Calculations on 119Sn Mössbauer spectroscopy of barium tin sulfide Ba<sub>2</sub>SnS<sub>5</sub> [No. 14] with r²SCAN+rVV10 yield a Sn Mössbauer isomer shift with respect to CaSnO<sub>3</sub> or SnO<sub>2</sub> of 1.35 mm/s, a Sn Mössbauer ΔE<sub>Q</sub> of -0.94 mm/s, a Sn-site V<sub>zz</sub> of 11.2 ×10²¹ V/m² and a Sn-site field-gradient asymmetry parameter of 0.18.

With DFT-r2SCAN, we obtain for the strontium chromium palladium arsenide Sr<sub>2</sub>CrPd<sub>3</sub>As<sub>4</sub> [No. 115] a shortest Pd–As bond length of 2.53 angstrom, a shortest Cr–As bond length of 2.60 angstrom and a shortest Sr–As bond length of 3.35 angstrom.

With DFT-r2SCAN, we obtain for Ni5AlP [P4/mmm] a shortest Ni–P bond length of 2.21 angstrom, a shortest Ni–Al bond length of 2.51 angstrom and a NN Ni–Ni separation of 2.51 angstrom.

Calculations on intermetallic TiAu<sub>4</sub> [No. 87] with DFT-HSE06 yield a computed band gap of 0.00 eV.

Calculations on SbCl<sub>5</sub> [No. 194] with r²SCAN+rVV10 yield a formation energy of -0.88 eV/atom.

With r²SCAN+rVV10, we obtain for the cesium rubidium cadmium arsenide Cs<sub>2</sub>Rb<sub>2</sub>CdAs<sub>2</sub> [No. 166] an energy separation between the two highest valence bands of 0.31 eV.

With DFT-r2SCAN, we obtain for YNi2Zn5 [Immm] a formation energy of -0.28 eV/atom.

With DFT-r2SCAN, we obtain for the iron cobalt phosphide FeCoP [No. 189] a real relative permittivity (n² − k²) at 633 nm of -0.20 and an imaginary part of the relative permittivity at 633 nm of 27.

Calculations on Ba2LaCrO6 [C2/m] with r²SCAN+U shifted to the HSE06 gap yield a refractive index at 589 nm for light polarized along b of 2.56, a n(589 nm) at 26° from the a axis of 2.64 and a 589 nm refractive index for polarization 61° off the c-axis of 2.71.

With DFT-r2SCAN, we obtain for Hf4RhIr3 [I4/mmm] a real relative permittivity (n² − k²) at 633 nm of -3.2 and an imaginary part of the relative permittivity at 633 nm of 12.

With r²SCAN+rVV10, we obtain for SnF4 [I4/mmm] a bulk modulus of 63 GPa.

With DFT-r2SCAN, we obtain for intermetallic Pd<sub>2</sub>InSn<sub>2</sub> [No. 59] an In-site V<sub>zz</sub> of 5.33 ×10²¹ V/m², an In-site field-gradient asymmetry parameter of 0.66, an unsigned quadrupole coupling constant (QCC) of In of 99.5 MHz and a maximum indium nuclear quadrupole resonance (NQR) frequency of 16.0 MHz.

With DFT-r2SCAN, we obtain for RbTl2AlF6 [R-3m] a shortest Al–F bond length of 1.82 angstrom, a shortest Tl–F bond length of 2.76 angstrom and a shortest Rb–F bond length of 2.77 angstrom.

Calculations on intermetallic Ca<sub>3</sub>NiAg [No. 11] with DFT-r2SCAN yield a NN Ni–Ni separation of 2.30 angstrom, a shortest Ca–Ni bond length of 2.86 angstrom and a shortest Ca–Ag bond length of 3.09 angstrom.

Calculations on the silver cadmium indium sulfide AgCdInS<sub>3</sub> [No. 8] with DFT-HSE06 yield a computed band gap of 1.25 eV.

With r²SCAN+rVV10, we obtain for Rb<sub>2</sub>Mg<sub>2</sub>SeS<sub>2</sub> [No. 12] an average Bader volume of Rb of 28.8 Å^3, an average Bader volume of Mg of 6.4 Å^3, an average Bader volume of Se of 43.8 Å^3 and an average Bader volume of S of 41.2 Å^3.

Calculations on intermetallic Sm<sub>2</sub>Cu<sub>2</sub>In [No. 127] with DFT-r2SCAN yield a number of electrons in occupied 5p states per In atom of 2.4 and an occupied In 5p band centre relative to E<sub>F</sub> of -1.91 eV.

With r²SCAN+rVV10 shifted to the HSE06 gap, we obtain for the thallium neodymium terbium sulfide Tl<sub>2</sub>NdTbS<sub>4</sub> [No. 10] (remark: 4f levels left out) a computed excess of the optical onset over the energy gap of 0.94 eV, an optical absorption edge at 10 μm⁻¹ (direct transitions only) of 3.77 eV, an α at 589 nm (direct transitions only) of 0.00 per μm and an ideal solar cell efficiency η (thickness L = 0.5 μm, direct absorption) of 3.4 %.

Calculations on intermetallic Hf<sub>6</sub>IrGa<sub>2</sub> [No. 189] with DFT-r2SCAN yield a mean net atomic charge of Hf from Bader analysis of 0.99 e, a mean net atomic charge of Ir from Bader analysis of -2.71 e and a mean net atomic charge of Ga from Bader analysis of -1.61 e.

With DFT-r2SCAN, we obtain for intermetallic AgZn<sub>5</sub>Al<sub>2</sub> [No. 55] a colour parameter L* of 93, an a* of 4, a yellowness (b*) of 8 and a CIELAB chroma C* of 9.

Calculations on PrBiCu<sub>2</sub>O<sub>2</sub>Se<sub>2</sub> [No. 99] with DFT-r2SCAN yield a DOS effective mass m<sub>d</sub>* of the conduction band of 0.24 mₑ, a conduction-band effective DOS at 300 K of 3e+18 cm^-3, a splitting between the lowest and second-lowest conduction bands of 1.78 eV, a m<sub>h</sub> of 1.5 mₑ, a hole DOS mass m<sub>dh</sub> of 4.8 mₑ and a valence-band effective DOS at 300 K of 2.6e+20 cm^-3.

With DFT-r2SCAN, we obtain for the magnesium platinum copper boride Mg<sub>2</sub>Pt<sub>4</sub>Cu<sub>2</sub>B [No. 139] a σ<sub>abs</sub>/V for a small spherical nanoparticle in water at λ = 400–700 nm of 17 μm²/μm³ and a σ<sub>abs</sub>/V for a small spherical nanoparticle in water at λ = 700–1350 nm of 6.8 μm²/μm³.

With DFT-r2SCAN, we obtain for intermetallic Ti<sub>3</sub>WAl<sub>2</sub> [No. 123] an elastic tensor component C<sub>11</sub> of 207 GPa, an elastic tensor component C<sub>12</sub> of 127 GPa, an elastic tensor component C<sub>13</sub> of 101 GPa, an elastic tensor component C<sub>33</sub> of 197 GPa, an elastic tensor component C<sub>44</sub> of 91.0 GPa and an elastic tensor component C<sub>66</sub> of 90.4 GPa.

Calculations on intermetallic Hf<sub>2</sub>Cr<sub>3</sub>Ir [No. 194] with DFT-r2SCAN yield a saturation magnetization of 0.19 T and a spin polarization at the Fermi level of 6 %.